## amorphous InGaZnO4 (cooled at 3 K/ps), Ga atom (neighbours O at 1.83, 1.87, 1.88 and 1.91 Å; nearest metal Zn at 2.98 Å; 4.57 Å from the defect) at an O vacancy (charge +1; the missing O was bonded to 2 Ga and 2 Zn; nearest metals Ga at 1.8 Å, Zn at 2.0 Å, Zn at 2.3 Å, Ga at 2.4 Å and Ga at 3.6 Å)
HSE06 on r²SCAN geometries results
remark: a learned potential made the glass; this form is never the stable one in HSE06
Ns↑ − Ns↓ in the atom's PAW sphere: 0.003 electrons
p-electron spin moment of the atom within its PAW sphere: 0.003 electrons
d-projected spin population within the atomic PAW sphere: 0.001 electrons